formula & symmetry & system & method & remark & result \\
\hline
amorphous indium gallium zinc oxide with an atomic ratio of In:Ga:Zn = 2:1:3 & - & O atom (bonded to 2 Ga and 2 Zn; 2.02 Å from the defect) at an O vacancy (charge +2; the missing O was bonded to 2 Ga and 2 Zn; nearest metals Ga at 1.9 Å, Zn at 2.4 Å, Ga at 2.4 Å, Zn at 2.5 Å and Zn at 3.6 Å) & LAK on r2SCAN geometries & such values missed their lab check; a learned potential made the glass; includes a lasting rearrangement of the glass & ¹⁷O C_Q -3.11 MHz \\
InGaZnO$_{4}$ (amorphous) & - & reaction In-O + HCl → In-Cl + H-O of one molecule with one In-O bond, at a representative 2.2 Å In–O bond, with the attacked In coordinated by 5 O, and the leaving O by 2 Zn and 2 In at 103°, 104° and 105° to that bond & r2SCAN+rVV10 & this method missed its lab check on reaction energies; a learned potential made the glass; other bonds change too; the search is unsure in glasses with a metal; the molecule falls apart with no barrier & ΔG$_{r}$ (T = 25 °C, p$_{i}$ = 1 bar for every gas) 1.36 eV; ΔG$_{r}$ (T = 400 °C, p$_{i}$ = 1 bar for every gas) 1.96 eV; ΔG$_{r}$ (T = 900 °C, p$_{i}$ = 1 bar for every gas) 2.74 eV \\
amorphous In-Ga oxide (In:Ga = 2:1) & - & O atom (bonded to 4 In; 2.38 Å from the defect) at an O vacancy (charge +2; the missing O was bonded to 4 In; nearest metals In at 2.1 Å, In at 2.2 Å, In at 2.4 Å, In at 2.7 Å and In at 3.2 Å) & DFT-r2SCAN & not checked against measurements; a learned potential made the glass; without the cell's charged background, about 0.2 eV higher per unit of positive charge; with the core hole its sign may differ & initial-state O 1s core-level shift (CLS) from the mean O binding energy in the defect-free film 0.12 eV; O 1s binding energy shift in the initial-state approximation, relative to the same atom without the defect 0.37 eV \\
4H-SiC & P63mc & P on C's site next to Ti on Si's site, 4H polytype, charge 0, spin 1/2, on the quasi-cubic site of C and the quasi-cubic site of Si, about Cs symmetry, nucleus: Si with 4 C at 1.84 to 1.94 Å, 2.69 Å from the atom with the most spin, mean of 2 alike & DFT-HSE06 & not fully relaxed; the isotropic part lacks core polarization & Fermi-contact hyperfine coupling a for silicon-29 -18.2 MHz; anisotropic ²⁹Si hyperfine constant b (A∥ = a + 2b) -0.91 MHz \\